First-principles data

As₂Cs₂O₆Sn in P3̄m1, trigonal / r2SCAN / vibrational Helmholtz free energy at 50 K: 56 meV atom⁻¹ / vibrational Helmholtz free energy at 100 K: 52 meV atom⁻¹ / vibrational Helmholtz free energy at 200 K: 37 meV atom⁻¹ / vibrational Helmholtz free energy at 298 K: 14 meV atom⁻¹ / vibrational Helmholtz free energy at 600 K: -95 meV atom⁻¹ / vibrational Helmholtz free energy at 1000 K: -296 meV atom⁻¹
AsCuF₇ in Imma, orthorhombic / r2SCAN / vibrational Helmholtz free energy at 50 K: 60 meV atom⁻¹ / vibrational Helmholtz free energy at 100 K: 57 meV atom⁻¹ / vibrational Helmholtz free energy at 200 K: 44 meV atom⁻¹ / vibrational Helmholtz free energy at 298 K: 23 meV atom⁻¹ / vibrational Helmholtz free energy at 600 K: -78 meV atom⁻¹ / vibrational Helmholtz free energy at 1000 K: -268 meV atom⁻¹
CuF₆Ta in R3̄, rhombohedral / r2SCAN / vibrational Helmholtz free energy at 50 K: 46 meV atom⁻¹ / vibrational Helmholtz free energy at 100 K: 42 meV atom⁻¹ / vibrational Helmholtz free energy at 200 K: 24 meV atom⁻¹ / vibrational Helmholtz free energy at 298 K: -4 meV atom⁻¹ / vibrational Helmholtz free energy at 600 K: -127 meV atom⁻¹ / vibrational Helmholtz free energy at 1000 K: -348 meV atom⁻¹
ErLiS₂ in R3̄m, rhombohedral / r2SCAN / vibrational Helmholtz free energy at 50 K: 35 meV atom⁻¹ / vibrational Helmholtz free energy at 100 K: 32 meV atom⁻¹ / vibrational Helmholtz free energy at 200 K: 16 meV atom⁻¹ / vibrational Helmholtz free energy at 298 K: -10 meV atom⁻¹ / vibrational Helmholtz free energy at 600 K: -134 meV atom⁻¹ / vibrational Helmholtz free energy at 1000 K: -357 meV atom⁻¹